Q: What does r2SCAN give for tetragonal Hf₄MnFe₃ in P4/mmm?
A: The average volume per atom is 15.3 Å3/atom.